Calculated properties

| Compound | Case | Functional | Remark | Result |
|---|---|---|---|---|
| distorted form of the adsorbate-free c-TaN(100) surface | surface N atom (bonded to 5 Ta, and to W of the adsorbate; 0.5 Å below the adsorbate-free surface's top heavy atom) beside reacted W(NtBu)2(NMe2)2 (split into C10H24N3W (on N and Ta) and C2H6N (on Ta)), 0.65 nm⁻² coverage | r2SCAN ΔSCF on r2SCAN+rVV10 geometries | its lab check passed, but had no case like this; the thin slab distorts; the surface is metastable, as it has a lower form; the slab is probably too thin, so it may be 0.4 eV off; other products may be lower | core-level N 1s binding energy (from the Fermi level, calibrated to one measured line) 398.33 eV; core-level N 1s binding-energy shift (relative to the substrate's own line) -0.09 eV; initial-state part of the N 1s shift (relative to the substrate's own line) -0.23 eV; final-state (screening) part of the N 1s shift (relative to the substrate's own line) 0.14 eV |
| a-HfO2 with OH coverage of 6.7 nm⁻² | N atom (in C12H33HfN4; bonded to H, 2 C and Hf) of reacted Hf(NEtMe)4 (turned into C12H33HfN4 (with H from the slab, on O)), 0.42 nm⁻² coverage | r2SCAN ΔSCF on r2SCAN+rVV10 geometries | its lab check passed, but had no case like this; one small patch, and a learned potential made the glass; other products may be lower | core-level N 1s binding energy (from the vacuum level of the adsorbate-free surface, calibrated to one measured line) 404.01 eV |
| α-cristobalite SiO2(101) with 4.9 F per nm² | N atom (bonded to 2 C and Hf; one of 3 alike) of intact adsorbed Hf(NEtMe)4, coverage 0.61 per nm² | HSE06 ΔSCF on r2SCAN+rVV10 geometries | its lab check passed, but had no case like this | core-level N 1s binding energy (from the vacuum level of the adsorbate-free surface, calibrated to one measured line) 403.40 eV |
| (0001) surface of β-Si3N4 with NH2 and NH coverages of 6.0 and 6.0 nm⁻² | N atom (in a molecule with no bond to the surface; bonded to 2 C and Si; accepting an H bond from N; one of 3 alike) of intact adsorbed SiH(NMe2)3, 0.67 nm⁻² coverage | r2SCAN ΔSCF on r2SCAN+rVV10 geometries | its lab check passed, but had no case like this | core-level N 1s binding energy (from the vacuum level of the adsorbate-free surface, calibrated to one measured line) 403.19 eV; core-level N 1s binding-energy shift (relative to the substrate's own line) 2.77 eV; initial-state part of the N 1s shift (relative to the substrate's own line) 1.92 eV; final-state (screening) part of the N 1s shift (relative to the substrate's own line) 0.85 eV |
| silicon (100) surface (2×1) whose dimers each carry one hydrogen atom and one NH2 group, with all the groups on the same side of the row | surface N atom (bonded to 2 H and Si, and to Ga of the adsorbate; donating an H bond to N; 0.1 Å below the adsorbate-free surface's top heavy atom) beside intact adsorbed GaEt3, 0.85 nm⁻² coverage | r2SCAN ΔSCF on r2SCAN+rVV10 geometries | its lab check passed, but had no case like this | core-level N 1s binding energy (from the vacuum level of the adsorbate-free surface, calibrated to one measured line) 402.93 eV |
| clean GaN(10-10) slab | surface N atom (bonded to 3 Ga, and to Si of the adsorbate; level with the adsorbate-free surface's top heavy atom; one of 2 alike) beside reacted trisilylamine (split into H7NSi3 (on N) and 2 × H (on Ga)), 1.01 nm⁻² coverage | PBEsol ΔSCF on r2SCAN+rVV10 geometries | its lab check passed, but had no case like this; other products may be lower | core-level N 1s binding energy (from the vacuum level of the adsorbate-free surface, calibrated to one measured line) 402.67 eV; core-level N 1s binding-energy shift (relative to the substrate's own line) 0.59 eV |
| bare AlN(10-10) | N atom (in C2H6N; bonded to 2 C, and to Al of the surface) of the adsorbed product of the step Ti(NMe2)4 → Ti(NMe2)3* + NMe2*, coverage 1.08 per nm² | HSE06 ΔSCF on r2SCAN+rVV10 geometries | its lab check passed, but had no case like this; the product may have lower forms | core-level N 1s binding energy (from the vacuum level of the adsorbate-free surface, calibrated to one measured line) 402.50 eV; core-level N 1s binding-energy shift (relative to the substrate's own line) 1.38 eV |
| bare TiN(100) | N atom (in C6H14N; bonded to 2 C, and to Ti of the surface) of the adsorbed product of the step SiH3(NiPr2) → SiH3* + NiPr2*, coverage 0.86 per nm² | PBEsol ΔSCF on r2SCAN+rVV10 geometries | its lab check passed, but had no case like this; the product may have lower forms | core-level N 1s binding energy (from the Fermi level, calibrated to one measured line) 397.73 eV; core-level N 1s binding-energy shift (relative to the substrate's own line) 0.30 eV |
| bare (010) β-Ga2O3 | N atom (bonded to 2 C and Si, and to Ga of the surface; one of 2 alike) of intact adsorbed SiMe2(NMe2)2, 0.73 nm⁻² coverage | PBEsol ΔSCF on r2SCAN+rVV10 geometries | its lab check passed, but had no case like this; the surface is metastable, as it has a lower form; at best metastable, as a reacted form is lower | core-level N 1s binding energy (from the vacuum level of the adsorbate-free surface, calibrated to one measured line) 406.13 eV |
| hydroxylated w-ZnO(0001) with a bridging OH coverage of 5.6 nm⁻² | N atom (bonded to 3 Si, and to Zn of the surface) of intact adsorbed trisilylamine, 0.92 nm⁻² coverage | PBEsol ΔSCF on r2SCAN+rVV10 geometries | its lab check passed, but had no case like this; the slab has an unscreened polarization field; the slab's own field lowers the top's lines by roughly 0.2 eV against the substrate's; at best metastable, as a reacted form is lower; a bond of the surface opens | core-level N 1s binding energy (from the vacuum level of the adsorbate-free surface, calibrated to one measured line) 401.26 eV |
| bare NiSi(010), in the setting Pnma, whose b is the shortest axis | N atom (in C6H18N3Sn; bonded to 2 C and Sn, and to Si of the surface; N-C 1.48 to 1.49 Å, N-Sn 2.39 Å, N-surface Si 1.86 Å) of reacted Sn(NMe2)4 (split into C6H18N3Sn (on Ni and Si) and C2H6N (on Si)), coverage 0.44 per nm² | PBEsol ΔSCF on r2SCAN+rVV10 geometries | its lab check passed, but had no case like this; the thin slab distorts; the surface is metastable, as it has a lower form; other products may be lower | core-level N 1s binding energy (from the Fermi level, calibrated to one measured line) 399.18 eV |
| a-InGaZnO4 with OH coverage of 6.9 nm⁻² | N atom (in C4H12N2Zr; bonded to 2 C and Zr, and to Ga of the surface) of the adsorbed product of the step O-H* + O-Zr(NMe2)3* → (O)2Zr(NMe2)2* + HNMe2 (earlier: Zr(NMe2)4 binds at O-H and loses NMe2 as HNMe2), 0.86 nm⁻² coverage | PBEsol ΔSCF on r2SCAN+rVV10 geometries | its lab check passed, but had no case like this; one small patch, and a learned potential made the glass; the surface is metastable, as it has a lower form; the product may have lower forms | core-level N 1s binding energy (from the vacuum level of the adsorbate-free surface, calibrated to one measured line) 403.27 eV |
| O-enriched TiN(001)/monoclinic ZrO2(010)/TiN(001) heterostructure (O excess of 5.5 nm⁻²) | N atom (bonded to 5 Ti at 1.97 to 2.37 Å; 3.1 Å from the defect's centre; in the electrode's outer plane) at O on N's site (in the electrode's outer plane) in a stack | r2SCAN ΔSCF | atoms' shifts narrowly missed their lab check; one small model of the interface | core-level N 1s binding energy (from the Fermi level, calibrated to one measured line) 396.30 eV; core-level N 1s binding-energy shift (relative to the mean line inside the electrode without the defect) -0.88 eV |